Calculated properties

Crystal & Space group & Functional & Result \\
\hline
CsCe2NiS5 & Immm & r2SCAN & magnitude of e²qQ/h at the Ni site 31.3 MHz; max. NQR freq. (Ni) 15.7 MHz \\
LaFe$_{12}$B$_{6}$ & R-3m & r2SCAN & magnitude of e²qQ/h at the B site 0.850 MHz; max. NQR freq. (B) 0.441 MHz \\
Ca$_{2}$Cu$_{3}$InGa$_{4}$ & P-4m2 & r2SCAN & magnitude of e²qQ/h at the In site 72.5 MHz; max. NQR freq. (In) 12.1 MHz \\
BaNiIrGa & R3m & r2SCAN & magnitude of e²qQ/h at the Ni site 11.4 MHz; max. NQR freq. (Ni) 5.70 MHz; V$_{zz}$(Ga) 12.7 ×10²¹ V/m²; Ga quadrupolar asymmetry parameter η$_{Q}$ 0.00; magnitude of e²qQ/h at the Ga site 52.7 MHz; max. NQR freq. (Ga) 26.4 MHz \\
Ti$_{5}$ZnBi$_{2}$ & I4/mcm & r2SCAN & magnitude of e²qQ/h at the Bi site 290 MHz; max. NQR freq. (Bi) 45.4 MHz \\
CaCuSbTe3 & P21/m & r²SCAN+rVV10 & magnitude of e²qQ/h at the Cu site 13.4 MHz; max. NQR freq. (Cu) 6.75 MHz; V$_{zz}$(Sb) -6.46 ×10²¹ V/m²; Sb quadrupolar asymmetry parameter η$_{Q}$ 0.64; magnitude of e²qQ/h at the Sb site 84.8 MHz; max. NQR freq. (Sb) 23.8 MHz \\
Ba$_{2}$Mg$_{3}$AlSn$_{4}$ & P-4m2 & r2SCAN & magnitude of e²qQ/h at the Al site 2.49 MHz; max. NQR freq. (Al) 0.748 MHz \\
Co$_{2}$PdSn$_{4}$ & R-3m & r2SCAN & magnitude of e²qQ/h at the Pd site 177 MHz; max. NQR freq. (Pd) 53.0 MHz \\